According to r²SCAN+rVV10, Li3BiS3 in P4/nmm has an atomic volume of 20 A^3/atom.